r²SCAN + Boltzmann transport with a constant mean free path predicts that Ru3Sn7 (No. 229) (cell and coordinates from the r²SCAN meta-GGA) (remark: not checked against measurements) has a transverse ordinary magnetoresistance Δρ/ρ0 (three-axis mean, B × mean free path = 100 T·nm) of 5.1 %, a transverse ordinary magnetoresistance Δρ/ρ0 (three-axis mean, B × mean free path = 1000 T·nm) of 120 %, a three-axis-averaged longitudinal orbital magnetoresistance at Bλ = 100 T·nm of 3.2 % and a three-axis-averaged longitudinal orbital magnetoresistance at Bλ = 1000 T·nm of 39 %. ωB97M(2)//PBE0-D3(BJ) gives the gas-phase reaction CH3CH2CH3 → CH3CHCH3 + H (remark: not checked against measurements) a ΔH_298K of reaction of 413.2 kJ/mol. LDA on r²SCAN+rVV10 geometries gives a T-phase (P4mm) KNbO3 (001) layer between two grounded V (001) contacts (film: 17 cation layers, termination: NbO2, electrodes: V (bcc) strained to the film, model: abrupt single-domain) (remark: not checked against measurements; the electrode is strained by up to 5.8%; sensitive to spin; carriers spilled into the film in r2SCAN+rVV10, so barriers and fields reflect a pinned band edge, not the interface) an out-of-plane electric field in the film (negative when opposite to the polarization) of -2.1 MV/cm. optB88-vdW//rev-vdW-DF2 gives the dissociation of adsorbed C2H2 into adsorbed CHC and H on Ir(111) (remark: not checked against measurements) a reaction energy with each species adsorbed separately of 0.61 eV. G0W0@r²SCAN + r²SCAN relaxation energies predicts that a B interstitial in monoclinic hafnia (No. 14) (remark: a lower state may be missing; the host's gap may be too narrow; not converged with the cell's size; not checked against measurements) has a (-1/+1) charge transition level above the VBM of 5.05 eV. GGA-PBEsol gives the Σ49 (853)[-111] symmetric tilt grain boundary in diamond-cubic Si (remark: not checked against measurements; a lower structure may exist; may depend on the cell's size) a GBE (grain boundary energy) of 0.762 J/m². r²SCAN-D4/SMD//B3LYP-D4 gives the aqueous cleavage of the Si-As bond of Si(OH)3-AsH2 (a cluster model of arsenic-doped silicon) by HF2⁻ (3 additional explicit water molecules, 1 M etchant, associative mechanism) (remark: this method missed its lab check; the change with temperature is unreliable) a log10 of the pseudo-first-order Eyring rate constant per bond in s⁻¹ at 80 °C and 1 mol/L etchant of 2.7. r²SCAN+rVV10 predicts that an O atom (in C5O5W; bonded to C, and to Rh of the surface) of the adsorbed product of the step W(CO)5* → W(CO)4* + CO* (earlier: W(CO)6 dissociates at its bond to CO) on clean Rh(111) surface (coverage = 1.01/nm2) (remark: the product may have lower forms) has an O–C bond length of 1.20 Å, an O(adsorbate)-Rh(surface) bond distance of 2.40 Å and a z coordinate relative to the highest non-hydrogen atom of the slab without adsorbate of 2.3 Å. r²SCAN+rVV10 gives Ni grown pseudomorphically on the clean (100) surface of cubic TaN (remark: this method missed its lab check on wetting; includes a change of the substrate itself; a soft, vacancy-free slab, unlike the real crystal; the slab's layers can slide, which moves energies by 0.2 eV) a per-atom energy of added monolayer 3 with the unstrained bulk metal as zero of 0.09 eV. RPBE//rev-vdW-DF2 predicts that N(CH3)3* + O* -> CH3N(CH2)CH3* + OH* on W (110) (remark: not checked against measurements) has a reaction energy with each species adsorbed separately of 0.65 eV. LAK on r²SCAN geometries predicts that an O atom (neighbours In at 2.12 Å (which has 5 O), In at 2.16 Å (5 O), In at 2.20 Å (4 O), In at 2.30 Å (6 O); 2.41 Å from the defect) at an O vacancy (charge +1; the missing O was bonded to 3 In and 1 Zn; nearest metals In at 1.8 Å, In at 2.2 Å, Zn at 2.2 Å, In at 2.8 Å and In at 3.6 Å) in amorphous In-Zn oxide (In:Zn = 2:1) (remark: a learned potential made the glass; it may ionize in a larger cell; this form is never the stable one in HSE06) has a site-projected s spin magnetisation (PAW sphere) of 0.007 electrons and a p-orbital spin population in the atom's PAW sphere of 0.048 electrons. PW6B95-D3(BJ)//ωB97X-D3(BJ) gives the product complex (PC) of NH3(g) + Si(OCH3)(OSiH3)3(g) → CH3OH(g) + Si(NH2)(OSiH3)3(g) (singlet; second reactant: a molecular model of a methoxy group; surface modeled: silica) (remark: not checked against measurements) a relative enthalpy at 298 K (vs. separated reactants) of 17.4 kJ/mol. rev-vdW-DF2 on r²SCAN+rVV10 geometries gives the reaction Si-N + H2O → Si-OH + H-N of one molecule with one Si-N bond in amorphous SiBCN with 8% H (modelled as Si28B24N54C8H10) (at one 1.72 Å bond picked as typical, with the attacked Si bonded to 3 N and 1 C, and the leaving N to 1 B and 2 Si at angles of 108° and 117° to the bond) (remark: not checked against measurements; the glass is a bond-switching model; other bonds change too; this glass's gap and easiest reactions may be those of defects) a reactant complex energy with respect to the isolated molecule and the empty glass of 1.76 eV. rev-vdW-DF2 gives Sc–ligand bond scission on Al/Sc-terminated Al3Sc(111) (Sc(cyclo[C(CH2)CHCHCHCH])* → Sc* + cyclo[C(CH2)CHCHCHCH]*) (remark: this method puts whole depositions too far uphill) a reaction energy with each species adsorbed separately of 1.16 eV. RPBE//r²SCAN+rVV10 predicts that the reaction HCl(g) → HCl(surface, split or whole) on HCl-adsorbed rutile SnO2(110) (surface density 0.8 HCl nm⁻², no preadsorbed species) (surface unit cell of 1.29 nm²) (remark: not checked against measurements; sensitive to the slab's thickness) has a mean ΔE_rxn from zero up to this coverage of -1.54 eV. optB88-vdW//rev-vdW-DF2 gives the reaction Al(CH3)3F* → Al(CH3)3* + F* on Mo(321) (remark: this method puts whole depositions too far uphill; a bond is so stretched that an adsorbate may be little more than its pieces) a reaction energy with each species adsorbed separately of -0.77 eV.